DFT results

A gain peak (mostly the O-H stretch of hydrogen-bonded OH bonded to Si) in the infrared difference spectrum (after less before, reacting groups only, field normal to the surface, 20 cm-1 line width) of the step B-O-H* + Hf(NMe2)4 → B-O-Hf(NMe2)3* + HNMe2 (earlier: BCl3 binds at O-H and loses Cl as HCl, then H2O replaces the grafted group's Cl with OH, releasing HCl (twice)) on hydroxylated (101) face of α-cristobalite SiO$_{2}$ with 4.9 OH nm⁻² present as single silanols (1.6 nm² per periodic cell) was studied in r2SCAN+rVV10 (remark: not checked against measurements; the product may have lower forms), where its infrared intensity gained (per cell, as that of one line of the same height) equals 150 km/mol.